Compound & Space group & Case & Method & Result \\
\hline
Mg3VRh4(110) & P4/mmm, #123 & 6.5 Å film & DFT-LDA & density of states within about 0.2 eV of the Fermi level 0.876 states/eV per atom; largest spin moment on one atom 0.003 μB \\
BZO(11-20) & R-3c, #167 & 5.9 Å film & HISS & ionization energy 6.26 eV \\